HISS predicts that V_O with NH added near the interface between amorphous SiO₂ and β-Ga₂O₃(2̄01) (1.0 Å into the β-Ga2O3 from interface 1) (remark: one site in one model; the passivant doesn't stay bonded at the defect; not checked against measurements) has a passivation reaction energy (negative if exothermic) exchanging atoms with N2 molecules and H2 molecules (Fermi level at mid-gap of β-Ga2O3) of -0.72 eV and a passivation reaction energy (negative if exothermic) from NH3, releasing H2 (Fermi level at mid-gap of β-Ga2O3) of 0.51 eV.

r2SCAN predicts that a Si dangling bond (backed by two O and one Si) with added NH2 near the interface of SiO2 on Si(001) (model 2) (0.9 Å into the amorphous SiO2 from interface 1) (remark: one site in one model; the defect moves or rebonds away from this site; the site was built around H, so may be tight; a lower structure may be missing; its depth differs with its charge; not checked against measurements) has a ΔE_pass vs. N₂ and H₂ molecules, Fermi level at the Si midgap (exothermic < 0) of -1.73 eV and a ΔE_pass (from NH₃, 1/2 H₂ released, EF at Si midgap, negative if exothermic) of -0.74 eV.